{"formula": "hydroxylated wurtzite ZnO(0001), with 5.6 bridging OH per nm²", "case": "surface Zn atom (bonded to H and 3 O; 1.1 Å below the adsorbate-free surface's top heavy atom) beside intact adsorbed SiH4, coverage 0.92 per nm²", "xc": "r²SCAN on r²SCAN+rVV10 geometries", "remark": "the slab has an unscreened polarization field; at best metastable, as a reacted form is lower; a bond of the surface opens", "Bader atomic charge q(Zn) in the electronic ground state [e]": 1.22, "QTAIM charge of Zn in the presence of the core hole, including the hole's charge [e]": 1.77}